r2SCAN meta-GGA run on Mg2Pd3Zn4 (C2/m), (010) surface, 3.9 Å film finished: surface energy γ = 1.1 J m-2
DFT (PBEsol) run on Cd2SeTe(010) slab (Cm, no. 8), 6.7 Å film finished: surface energy γ = 0.3 J m-2
HSE06 hybrid DFT run on CaIr2RhAl4(10-10) slab (R-3m, no. 166), 3.6 Å film (remark: doubtful: it includes the strain energy of another functional's geometry) finished: surface energy γ = 1.8 J m-2
DFT (PBEsol) run on Sc3Ta2NbC6(010) slab (C2/m, no. 12), 14.3 Å film finished: surface energy γ = 3.4 J m-2
HSE06 hybrid DFT run on K2CuNbSe4(010) slab (Fddd, no. 70), 6.7 Å film finished: surface energy γ = 0.2 J m-2
r2SCAN+rVV10 run on Pb2O3(001) slab (P21/c, no. 14), 7.2 Å film finished: surface energy γ = 1.0 J m-2
r2SCAN+SOC run on TaAl (P63/mmc), (11-20) surface, 8.7 Å film (remark: doubtful: it includes the strain energy of another functional's geometry) finished: surface energy γ = 2.3 J m-2
DFT (PBEsol) run on Cr5Mn(100) slab (C2/m, no. 12), 12.6 Å film (remark: doubtful) finished: surface energy γ = 3.7 J m-2
EAM (force field) run on TiMo11(010) slab (Cmmm, no. 65), 13.2 Å film finished: surface energy γ = 2.2 J m-2
DFT-LDA run on Rh3Cu (R-3m), (11-20) surface, 5.3 Å film (remark: doubtful: it includes the strain energy of another functional's geometry) finished: surface energy γ = 3.1 J m-2
DFT (PBEsol) run on CsLaTe2 (R-3m), (11-20) surface, 11.7 Å film finished: surface energy γ = 0.5 J m-2
r2SCAN meta-GGA run on La2Sb(100) slab (I4/mmm, no. 139), 4.6 Å film finished: surface energy γ = 0.9 J m-2
PET-MAD-S 1.6 (machine-learned potential) run on ε-Ag3Sn (Pmmn), (100) surface, 9.6 Å film finished: surface energy γ = 0.7 J m-2
DFT (PBEsol) run on ZnAlAsSe(11-20) slab (R3m, no. 160), 6.0 Å film finished: surface energy γ = 0.6 J m-2
r2SCAN+rVV10 run on TiW4(110) slab (I4/m, no. 87), 19.9 Å film finished: surface energy γ = 4.4 J m-2
DFT (PBEsol) run on CoPdNi2(11-20) slab (P3m1, no. 156), 6.4 Å film finished: surface energy γ = 2.3 J m-2